Calculated properties

Ni(111) contact to monolayer SnO / r2SCAN+rVV10 / unrelaxed work of separation 1.788 J/m² / spacing 2.206 Å / work function of the contact 5.023 eV / change of vacuum level on adding the sheet -1.125 eV
Al(100) contact to monolayer MoSi₂N₄ / r2SCAN+rVV10 / unrelaxed work of separation 0.282 J/m² / spacing 3.633 Å / work function of the contact 4.466 eV / change of vacuum level on adding the sheet -0.290 eV